| Compound | Space group | Method | Spectral extent of optical hyperbolicity [eV] | Average imaginary part of the interband relative permittivity (800–2500 nm) |
|---|---|---|---|---|
| CaRh2GaSn | P4/nmm | DFT-r2SCAN | 0.00 | 39 |
| Sr2GaSi | Amm2 | DFT-r2SCAN | 0.32 | 8.1 |
| Ca2Rh4AuSb3 | P-4m2 | DFT-r2SCAN | 0.00 | 34 |
| Y2ScCu | P4mm | DFT-r2SCAN | 0.00 | 35 |